Computed values

α-NaCoO2(11-20) slab, film 5.8 angstroms in thickness / DFT-HSE06 / largest local spin magnetic moment μ_spin: 2.942 μB
Ti3Co2Ga3 (space group #157), neutral gallium-on-titanium antisite, 24-atom supercell, elemental reference states / DFT (LDA) (remark: doubtful: it includes the strain energy of another functional's geometry) / formation energy: 1.45 eV
pyrite-type PdSe2, manganese atom occupying a palladium lattice site, site fraction 1/8 / DFT-HSE06 (remark: doubtful: it includes the strain energy of another functional's geometry) / substitution energy E_sub: 1.43 eV
Co8Ni2Pt (space group #12) / SOGGA / net spin moment: 1.38 μ_B/atom